Computed values

| crystal | case | functional | remark | isotropic ³¹P hyperfine coupling a [MHz] | axial ³¹P hyperfine coupling b (A∥ = a + 2b) [MHz] |
|---|---|---|---|---|---|
| zinc-blende GaP | Ge_P, charge 0, spin 1/2, about C1 symmetry, nucleus: P with 4 Ga at 2.35 to 2.37 Å, 3.83 Å from the atom with the most spin | r2SCAN on HSE06 geometries | sensitive to the k-mesh; the isotropic part lacks core polarization | 20.3 | 11.5 |